{"formula": "diffusion of the pair of substitutional Al and a vacancy on Ni sites in bulk MnP-type NiSi", "xc": "GGA-PBEsol", "remark": "not checked against measurements; a path might leave an antisite behind", "migration barrier E_m [eV]": 2.17}
{"formula": "BN", "sg": "No. 186", "case": "wurtzite structure, in shear on (0001) along [2-1-10], other stresses relaxed", "xc": "r²SCAN", "shortest interatomic distance d(B–N) at the highest stress for pairs that were neighbours before straining [Å]": 1.48, "maximum B–N bond length at peak stress (bonds as defined in the unstrained crystal) [Å]": 1.70}
{"formula": "S at the Σ5(001) twist GB in fcc Ir", "case": "1.35 solute atoms per nm²", "xc": "GGA-PBEsol", "remark": "the same calculation in r2SCAN missed its lab check", "min. E_seg, E(most stable segregation site) − E(most stable site in bulk Ir) [eV]": -1.63}
{"formula": "m-ZrO₂", "case": "complex formed by Al substituting for Zr and Al substituting for Zr (Al_Zr–Al_Zr), charge -1, spin 1/2, about C1 symmetry, nucleus: Zr with 7 O at 2.09 to 2.25 Å, 4.0 Å from the atom with the most spin", "xc": "HSE", "remark": "this charge is never the stable one", "⁹¹Zr nuclear quadrupole coupling constant (NQCC) [MHz]": -36.5, "quadrupole asymmetry parameter": 0.52, "Voronoi spin population of the atom [electrons]": 0.001}